Computed values

ZrTaSe2Te2 (space group P-3m1), at 1.5 GPa by rVV10 -> volume per atom 25.9 Å³/atom
C50H56F4N4O2 (space group P-1) by rVV10 -> volume per atom 8.8 Å³/atom